DFT results

According to PBE, Ga12Te9Se2S (space group P31m) (remark: doubtful: it includes the strain energy of another functional's geometry) has an energy of mixing from Ga4Te3Se and Ga4Te3S in the P3m1 structure of -1.055 meV/atom.